1. InB3N3Sb (Cm): r2SCAN+D4+SOC (remark: doubtful: it includes the strain energy of another functional's geometry) energy of formation -0.81 eV/atom
2. La8P3NS3 (R-3m), under biaxial strain of +1% in the (10-10) plane: PET-OMat-S (machine-learned potential) energy relative to the unstrained cell 2.413 meV/atom, mean in-plane stress, positive in tension 1.352 GPa
3. In4PN2Sb (I-4): DFT (PBEsol) energy of formation 0.06 eV/atom
4. ZrO2 (P4_2/nmc), strained +0.75% in shear between [100] and [001]: HSE06+BSE refractive index at 589 nm with excitons 2.336; vs measured: ZrO2 (tetragonal, P42/nmc): refractive index 2.05 (film, visible region, approximate)
5. rocksalt ZnTe (Fm-3m): HSE06 hybrid DFT density of states within about 0.2 eV of the Fermi level 0.376 states/eV per atom, mean Fermi velocity 6.522 10⁵ m/s
6. ordered Cd0.4Hg0.6S (R3m): DFT (PBEsol) volume 25.2 Å³/atom
7. Ca2Ag2Bi2Se3S3 (Pm): r2SCAN meta-GGA hole mass (harmonic mean over directions) 0.647 m_e
8. FePtPdCo (I-4m2): DFT-LDA density of states within about 0.2 eV of the Fermi level 0.830 states/eV per atom, mean Fermi velocity 3.208 10⁵ m/s, spin polarisation near the Fermi level -56.10 %, largest spin moment on one atom 2.946 μB
9. LaOH (F-43m): LDA (VWN) computed smallest direct gap 3.521 eV
10. BiNS2F6 (Cmmm): HSE06+D3 density 3.605 g/cm³, mean distance to the nearest neighbour 1.839 Å, lattice constant c 6.225 Å, mean distance from the S site to its first shell of neighbours 1.471 Å
11. C5H8Cl8Ta2O5 (P2_1/c): rVV10 (remark: without LO-TO splitting) top optical phonon 3135 cm-1
12. Fe2Rh2Pd3 (R3m): r2SCAN meta-GGA density of states within about 0.2 eV of the Fermi level 0.914 states/eV per atom, spin polarisation near the Fermi level -28.45 %, largest spin moment on one atom 3.329 μB
13. YC (P6_3/mmc): r2SCAN+SOC density of states within about 0.2 eV of the Fermi level 1.008 states/eV per atom, mean Fermi velocity 2.995 10⁵ m/s, energy relative to the Cmcm structure 247.6 meV/atom
14. Mg5Ag6Pb (Immm): DFT (PBEsol) lowest optical phonon at the zone centre (negative if imaginary) 22.14 cm⁻¹
15. V2Sn3S2Se8 (P3m1), same cell size and shape as Ta2Sn3S2Se8: PBEsol+DMFT largest lasting moment of a d shell in the paramagnet 1.232 μB, largest instantaneous moment of a d shell 2.040 μB, mass enhancement of the quasiparticles 2.092
16. AuGaSTe (Cc): HSE06 hybrid DFT energy of formation -0.40 eV/atom
17. Ag2PtCu4Al3 (P3m1): EAM (force field) elastic constant C11 81.64 GPa, elastic constant C12 120.3 GPa, elastic constant C13 75.10 GPa, elastic constant C33 133.8 GPa, elastic constant C44 -14.11 GPa
18. cinnabar (HgS) (P3_221), strained +4.5% in shear between [1-100] and [11-20]: MS0 hole mass (harmonic mean over directions) 1.032 m_e
19. Cd2AlIn3S8 (R-3m): r2SCAN meta-GGA computed smallest direct gap 2.079 eV
20. In4NPSb2 (R3m): PET-MAD-S 1.6 (machine-learned potential) (remark: without LO-TO splitting) top optical phonon 515 cm-1
21. PbTi2SnO6 (Amm2): HSE06 hybrid DFT volume 13.6 Å³/atom
22. CoNiCl6 (R3m): BEEF-vdW net moment 0.12 μB/atom
23. AgCuGa2Te3Se (P1), P1 atomic arrangement with 67% mixed pairs: PET-MAD-S 1.6+D3(BJ) (machine-learned potential) volume 27.0 Å³/atom
24. Ti2InN (P6_3/mmc): HSE06 hybrid DFT density of states within about 0.2 eV of the Fermi level 0.399 states/eV per atom
25. TiCr2S6 (C2/m), uniaxial strain ∥ [010]: -0.75%: TASK density of states within about 0.2 eV of the Fermi level 0.379 states/eV per atom, spin polarisation near the Fermi level 55.82 %, largest spin moment on one atom 3.008 μB
26. Ba3SrFe2Se9 (P3m1), at 1.5 GPa: HSE06 hybrid DFT (remark: not the ground state) volume 28.6 Å³/atom
27. Ti2NbMo5 (P4_2/mmc): r2SCAN meta-GGA density 8.735 g/cm³, mean distance to the nearest neighbour 2.741 Å, lattice constant a 6.334 Å, lattice constant c 6.335 Å
28. Co3RuNi4Si4 (P-1), under biaxial strain of -2% in the (100) plane: r2SCAN+SOC density of states within about 0.4 eV of the Fermi level 0.737 states/eV per atom
29. HgAl4As4S (R3m): PET-OMAD-S (machine-learned potential) shear modulus (Hill average) 31.83 GPa, Young's modulus (Hill average) 82.25 GPa, elastic constant C11 112.6 GPa, elastic constant C12 43.23 GPa, elastic constant C13 38.39 GPa, elastic constant C33 128.4 GPa
30. Hg2Mg2S3Te (P4mm): PET-OMat-S (machine-learned potential) shear modulus (Hill average) 13.21 GPa, Young's modulus (Hill average) 36.17 GPa, elastic constant C11 90.52 GPa, elastic constant C12 40.85 GPa, elastic constant C13 36.38 GPa, elastic constant C33 42.90 GPa
31. Ba2CaB2O6 (R-3m): DFT (PBEsol) lowest optical phonon at the zone centre (negative if imaginary) 53.09 cm⁻¹
32. Mo2C (Pbcn): LAK density of states within about 0.4 eV of the Fermi level 0.536 states/eV per atom